DFT results

| formula | symmetry | case | theory | result |
|---|---|---|---|---|
| YMnAsO | P4/nmm | transition: Néel | PBE linear response | θ_CW (linear response) -3678 K |
| Ta8PdSe | P4/nmm | - | DFT-PBE | V/N 19 Å³/atom |
| LiCo2F6 | C2/c | - | r2SCAN+U | theoretical density 4.23 g/cm^3; energy relative to the most stable decomposition products 21 meV per atom |
| CuZr3S6 | P-31m | no spin | r2SCAN+rVV10 | enthalpy of formation -1.6 eV/atom |